DFT results

V on Si's site at the perfect 60° dislocation in Si (Fd-3m) (Burgers vector 1/2⟨110⟩, line along ⟨110⟩, glide plane (111), core structure: glide set, with a 5/7 ring and its core atoms paired along the line, one defect per 15.4 Å of line) was studied in DFT (r2SCAN) (remark: not checked against measurements), where its 0/-1 charge-state transition energy in the bulk crystal, away from the dislocation, referenced to the bulk valence band edge equals 0.10 eV.